Calculated properties

Experiment gives MoSe2 (P63/mmc) a density of 6.9 g/cm³ (2H) and a cohesive energy of 4.55 eV per atom (heats of formation).
Q: What does r²SCAN+rVV10 give for 2H-molybdenum diselenide?
A: The density is 6.81 g/cm³, the energy above competing phases is -236 meV/atom and the cohesive energy is 4.56 eV/atom.